formula  symmetry  method  result
NaSrScF6  P-31c  r2SCAN  NN Sc–F separation 2.02 Å; NN Na–F separation 2.27 Å; NN Sr–F separation 2.44 Å
BiInBa2O  No. 11  r²SCAN+rVV10 shifted to the HSE06 gap  calculated energy difference ΔE (absorption onset minus band gap) 0.18 eV; absorption threshold for vertical transitions at α = 10 μm⁻¹ 1.47 eV; α at 589 nm (direct transitions only) 28 per μm; ideal solar cell efficiency η (thickness L = 0.5 μm, direct absorption) 9.7 %